Calculated properties

* YHfP2, (11-20) film, about 8 Å thick (on the ordered crystal's own axes): TASK near-Fermi-level density of states (DOS, window half-width ≈ 0.2 eV) 0.331 states/eV per atom
* Ga5NAs4 (Imm2), neutral gallium vacancy (V_Ga) (next to 2 N), 30 atoms per supercell: HSE06 near-Fermi-level density of states (DOS, window half-width ≈ 0.4 eV) 0.196 states/eV per atom
* ordered Ca3Si0.5Ge0.5N3 (R3): PBEsol average electron effective mass 1.15 m0
* Ta6Co7 (R-3m), (10-11) surface, 12.3 Å film: N12 electron work function 3.9 eV
* ScBiO3(010) slab (P21/c), slab thickness = 11.1 Å: HSE06 mean nearest-neighbour (NN) spacing 2.069 Å, slab thickness between the outermost nuclei 9.819 Å, minimum distance between any two atoms 2.005 Å
* NaZnAsO4 (I-4): PBEsol formation energy -1.5 eV per atom
* BaNb7O9 (P4/mmm), carbon replacing oxygen (C_O) (site 3 of 4), 11.1% C substitution: r2SCAN a-axis length 4.206 Å, cell length c 12.53 Å, mean distance between the dopant and its 4 nearest neighbours 2.103 Å, volumetric strain based on volume per atom 0.945 %
* ordered ZnS0.5Se0.375Te0.125 (Pmm2), neutral selenium vacancy (V_Se) (site 1 of 2), 32-site supercell, all Δμ = 0 relative to the elemental phases: PET-MAD-S 1.6 (machine-learned potential) defect formation enthalpy ΔHf 3.7 eV